DFT results

With SevenNet-l3i5 (machine-learned potential), we obtain for PbCd2S3 (space group Cc, #9) (-3.6% uniaxial deformation along [010]) a volume of 29.0 Å³/atom.